Q: What does PET-OMat-S (machine-learned potential) give for Sc$_{2}$Te (I4/mmm, no. 139) ((001) in-plane biaxial strain of -3%)?
A: The volume is 22.1 Å³ per atom.

Q: What does r2SCAN give for K₂MgGeCl₆ (R3̄)?
A: The volume is 26.0 Å³ per atom.

Q: What does r2SCAN give for SnGe$_{2}$STe$_{2}$ (P3m1, no. 156) (at a pressure of 2 GPa)?
A: The calculated band gap is 0.54 eV.

Q: What does AM05 give for Y2SnSe4 (C2/m)?
A: The calculated smallest direct gap is 1.307 eV.

Q: What does r2SCAN give for La$_{2}$Rh$_{3}$Al (R$\bar{3}$m, no. 166)?
A: The calculated band gap is 0.00 eV.

Task: estimate the r2SCAN+D3(BJ) result for YSeI (Pmmn, no. 59) ((001) in-plane biaxial strain of -2%).
Answer: energy relative to the unstrained cell 7.345 meV/atom and mean in-plane stress, positive in tension -1.684 GPa

Q: What does PBEsol give for ordered CdPbAs$_{0.5}$PSb$_{0.5}$ (C2, no. 5)?
A: The energy of formation is 0.12 eV per atom.

Task: estimate the LDA result for KAuGe2 (P4/mmm).
Answer: volume 40.0 Å³ per atom